Calculated properties

crystal & space group & system & method & remark & result \\
\hline
La8Au6LiCu & #42 & - & DFT (PBEsol) & - & atomic volume 26.3 Å3/atom \\
SnHfSe3 & #11 & 2D slab, thickness of 2 layers & TASK & - & ionization energy 4.99 eV \\
Cs2CaSe2 & Ibam & - & r2SCAN+SOC & - & calculated bandgap 2.70 eV \\
Pt2Sn3 & P63/mmc & Re substituting for Sn (6-fold site), 16.7% Re & DFT (PBEsol) & - & mean density of states in a window of roughly ±0.4 eV centred on EF 0.413 states/eV per atom; spin polarization ratio near the Fermi energy 9.49 %; net μ_spin per cell 1.534 Bohr magnetons; maximum site-projected spin moment 1.336 Bohr magnetons \\
TaNbV2N4 & P-6m2 & C substituting for N (next to 3 Ta and 3 V), 1 in 16 & vdW-DF-cx & - & mean density of states in a window of roughly ±0.4 eV centred on EF 0.349 states/eV per atom \\
Al2PAs & #166 & (11-20) facet, slab thickness = 7.2 Å & r2SCAN meta-GGA & - & ionization energy 4.89 eV \\
ZrNbNiSi2 & #12 & - & r2SCAN meta-GGA & - & minimum atomic pair distance r_min 2.245 angstrom \\
MgCd2SeTe2 & #44 & Al(Cd) defect (next to 2 Se and 2 Te), on 1 of 10 sublattice sites & r2SCAN meta-GGA & - & substitution energy E_sub 1.03 eV \\
FeCoPt5Ni3 & #8 & - & PET-OMat-S (machine-learned potential) & - & atomic volume 13.3 Å3/atom \\
CaPbHf2O6 & #44 & neutral V(O) defect (site 1 of 3), 40-site supercell, all Δμ = 0 relative to the elemental phases & r2SCAN+rVV10 & - & E_form 6.55 eV \\
BaGa2O4 (barium gallate) & #182 & - & r2SCAN meta-GGA & - & CBM effective mass 0.38 m0 \\
Y3Ag3Si2Ge & #189 & - & HSE06 hybrid DFT & - & calculated bandgap 0.00 eV \\
In5As3S3 & Pm & neutral As vacancy (site 2 of 2), 33-atom cell, from the pure elements & DFT (PBEsol) & - & E_form 2.24 eV \\
BaCdOS & #186 & (11-20) facet, slab thickness = 10.4 Å & PBEsol+D3 & doubtful: it includes the strain energy of another functional's geometry & γ_surf 0.80 J/m² \\
Ti2Si3Ge & C2 & - & DFT (PBEsol) & - & atomic volume 14.3 Å3/atom \\
LaMnSi & #129 & (100) facet, slab thickness = 10.0 Å & rev-vdW-DF2 & - & total magnetic moment per atom 0.57 Bohr magnetons per atom \\
NbW2Mo3 & Cmmm & (100) surface, 9.0 Å film & r2SCAN meta-GGA & - & γ_surf 3.07 J/m² \\
MgPdAg4Au2 & #69 & - & r2SCAN meta-GGA & doubtful: the k-mesh, or the interpolation on it, may be too coarse & lattice constant a 5.682 angstrom; lattice constant b 5.683 angstrom; lattice parameter c 16.84 angstrom; mean nearest-neighbour distance 2.841 angstrom \\
Sc3Ru2Ni & #123 & (110) facet, slab thickness = 9.0 Å & HSE06 hybrid DFT & - & calculated bandgap 0.00 eV \\
Rh3Al4 & #166 & neutral V(Al) defect (13-fold site), 28-atom supercell, Rh-rich conditions & DFT (PBEsol) & - & E_form 1.79 eV \\
RhPdNi2Ge2 & #99 & neutral Pd(Ge) defect (next to 4 Ni, 4 Pd and 1 Rh), 24-site supercell, all Δμ = 0 relative to the elemental phases & r2SCAN+rVV10 & - & E_form 3.04 eV \\
HgAl2Ga2Sb4Te & #6 & - & r2SCAN meta-GGA & - & directionally averaged hole effective mass (harmonic mean) 0.123 m0; HgGa4Sb4Te–HgAl4Sb4Te mixing energy (R3m endmembers as reference) 2.539 meV atom⁻¹ \\
In4GaAs5 & #160 & - & DFT (PBEsol) & - & enthalpy of formation -0.20 eV atom⁻¹ \\
AuCu2Zn & #25 & (110) facet, slab thickness = 10.8 Å & HSE12s & - & work function Φ 4.72 eV \\